AlPdMgBa (space group R3m)
functional: HSE06
density of states within about 0.2 eV of the Fermi level: 0.594 states/eV per atom
mean Fermi velocity: 5.266 10⁵ m/s

PdYAs, film, in (100) orientation,, thickness ≈ 14 Å, indices referred to the ordered cell, Sc substituted for the outermost Y
functional: vdW-DF3-opt2
density of states within about 0.2 eV of the Fermi level: 0.286 states/eV per atom

WNbHfC3 (11-20) (space group P3m1), t_film = 9.5 Å
functional: HSE06
density of states within about 0.2 eV of the Fermi level: 0.254 states/eV per atom

HfMoN2 (space group P-6m2), (11-20) surface, 8.8 Å film
functional: PBEsol
density of states within about 0.2 eV of the Fermi level: 0.452 states/eV per atom

InPt2Np2 (100) (space group P4/mbm), t_film = 7.6 Å
functional: r2SCAN
density of states within about 0.2 eV of the Fermi level: 0.783 states/eV per atom
spin polarisation near the Fermi level: 41.52 %
largest spin moment on one atom: 4.034 μB

Sc3S2 (0001) (space group R-3c), t_film = 5.8 Å
functional: r2SCAN
density of states within about 0.2 eV of the Fermi level: 1.080 states/eV per atom

Al2Ni (space group C2/m)
functional: LDA
density of states within about 0.2 eV of the Fermi level: 0.418 states/eV per atom

Sn2AuPd8 (100) (space group C2/m), t_film = 13.3 Å
functional: r2SCAN
density of states within about 0.2 eV of the Fermi level: 0.475 states/eV per atom

Al3V2 (100) (space group P4/m), t_film = 9.0 Å
functional: optB86b-vdW
density of states within about 0.2 eV of the Fermi level: 0.793 states/eV per atom

RaN2 (space group C2/c)
functional: r2SCAN
density of states within about 0.2 eV of the Fermi level: 0.585 states/eV per atom

IrCo4Al5 (space group P4/mmm), (110) surface, 8.1 Å film
functional: r2SCAN
remark: doubtful
density of states within about 0.2 eV of the Fermi level: 0.611 states/eV per atom

TcCs2Br6, film, in (110) orientation,, ~11 Å thick, indexed on the ordered crystal's axes
functional: PBEsol
density of states within about 0.2 eV of the Fermi level: 1.496 states/eV per atom

SnGe8C (space group R3m)
functional: r2SCAN
density of states within about 0.2 eV of the Fermi level: 0.074 states/eV per atom

MnCo (space group Pmma), (100) surface, 11.6 Å film
functional: HSE06
density of states within about 0.2 eV of the Fermi level: 0.640 states/eV per atom

InAu3Y3Mg2 (010) (space group Amm2), t_film = 13.0 Å
functional: PBEsol
density of states within about 0.2 eV of the Fermi level: 0.860 states/eV per atom

In3AuYb3Ge2 (space group P-62m)
functional: HSE06
density of states within about 0.2 eV of the Fermi level: 0.171 states/eV per atom

iridium oxide (IrO2) (space group P4_2/mnm), (101)-oriented surface, t_film = 5.2 Å
functional: PBEsol
density of states within about 0.2 eV of the Fermi level: 0.711 states/eV per atom

In2Au4Sb (10-11) (space group R-3m), t_film = 9.3 Å
functional: HSE06
remark: doubtful: the cells may differ in a second way, such as a distortion that only some of them made, so their differences needn't come from the stated change
density of states within about 0.2 eV of the Fermi level: 0.339 states/eV per atom

PdCo2Si2 (100) (space group P4/mbm), t_film = 13.2 Å
functional: LDA
density of states within about 0.2 eV of the Fermi level: 0.666 states/eV per atom

2H-vanadium disulfide, nanosheet, 2-layer slab
functional: rev-vdW-DF2
density of states within about 0.2 eV of the Fermi level: 0.495 states/eV per atom
spin polarisation near the Fermi level: -26.64 %
largest spin moment on one atom: 0.762 μB

Al2GaTi3 (space group C2/m)
functional: r2SCAN
density of states within about 0.2 eV of the Fermi level: 0.740 states/eV per atom

NiMgO3 (001) (space group Pnma), t_film = 7.3 Å
functional: LDA
density of states within about 0.2 eV of the Fermi level: 0.521 states/eV per atom

GaAu2Mg3Ca2 (010) (space group Cm), t_film = 6.5 Å
functional: r2SCAN
density of states within about 0.2 eV of the Fermi level: 0.480 states/eV per atom

Zn4Rh2Mg3 (100) (space group C2/m), t_film = 12.5 Å
functional: r2SCAN+SOC
density of states within about 0.2 eV of the Fermi level: 0.318 states/eV per atom

W4Ti (space group I4/m)
functional: LDA
density of states within about 0.2 eV of the Fermi level: 0.564 states/eV per atom

MoTi2Sb (110) (space group P4/mmm), t_film = 9.6 Å
functional: r2SCAN
density of states within about 0.2 eV of the Fermi level: 0.830 states/eV per atom

InMg2Ba6 (100) (space group Fmmm), t_film = 12.1 Å
functional: PBEsol
density of states within about 0.2 eV of the Fermi level: 1.208 states/eV per atom

MoNbSe2Te2 (space group Cm), nanosheet, 2-layer slab
functional: rev-vdW-DF2
density of states within about 0.2 eV of the Fermi level: 0.787 states/eV per atom

Al3IrLa (space group I4mm)
functional: r2SCAN+D3(BJ)
density of states within about 0.2 eV of the Fermi level: 0.556 states/eV per atom

InNiNb4C2 (11-20) (space group P-6m2), t_film = 4.7 Å
functional: r2SCAN+rVV10
remark: doubtful
density of states within about 0.2 eV of the Fermi level: 0.512 states/eV per atom

AuSb2S2 (space group P2_1/m)
functional: r2SCAN+rVV10
density of states within about 0.2 eV of the Fermi level: 0.177 states/eV per atom

PtIrGe4 (110) (space group I4_1/amd), t_film = 8.4 Å
functional: r2SCAN
remark: doubtful
density of states within about 0.2 eV of the Fermi level: 0.418 states/eV per atom